Calculated properties

With DFT (r2SCAN), we obtain for Bi2Re3O12 in P4/mmm a volume per atom of 13 A^3/atom.